Calculated properties

At the DFT-PBE level, a (11$\bar{2}$0)-oriented surface of MgCdSSe (P3m1, trigonal) (6.3 Å film) shows a VBM depth below vacuum of 5.98 eV.